DFT results

Task: estimate the optB88-vdW result for SnIn₂Fe₆Sb (P6̄m2) (nonmagnetic calculation).
Answer: near-Fermi-level density of states (DOS, window half-width ≈ 0.4 eV) 2.095 states/eV per atom

Task: estimate the r2SCAN+SOC result for W6Mo3Cr3C7N5 (P1) (+0.5% biaxial strain in the (001) plane).
Answer: near-Fermi-level density of states (DOS, window half-width ≈ 0.4 eV) 0.334 states/eV per atom

Task: estimate the rMS-RPBEl result for AlTiB₄ (P6/mmm).
Answer: near-Fermi-level density of states (DOS, window half-width ≈ 0.4 eV) 0.199 states/eV per atom

Task: estimate the r2SCAN+D3(BJ) result for AgSb₂F₁₂ (P1̄) (biaxially strained by +1.6% in the (001) plane) (remark: doubtful: the average over energy may be far from the value at the Fermi level itself, and can even change the other way).
Answer: near-Fermi-level density of states (DOS, window half-width ≈ 0.4 eV) 0.208 states/eV per atom

Task: estimate the hybrid DFT (HSE06) result for SnFeMn (Pnma).
Answer: near-Fermi-level density of states (DOS, window half-width ≈ 0.4 eV) 0.273 states/eV per atom, degree of spin polarisation around EF -11.59 % and largest single-site spin moment (m_max) 4.108 μ_B

Task: estimate the DFT-PBEsol result for Ni₆Fe₅Ge (Immm).
Answer: near-Fermi-level density of states (DOS, window half-width ≈ 0.4 eV) 0.811 states/eV per atom, degree of spin polarisation around EF -36.02 % and largest single-site spin moment (m_max) 2.610 μ_B

Q: What does MS-B86bl give for Sn₂TaZrSe₈ (P2/m)?
A: The near-Fermi-level density of states (DOS, window half-width ≈ 0.4 eV) is 0.241 states/eV per atom.

Q: What does hybrid DFT (HSE06) give for Sn₂Ag₂Ca₃P₄ (P3̄m1)?
A: The near-Fermi-level density of states (DOS, window half-width ≈ 0.4 eV) is 0.084 states/eV per atom.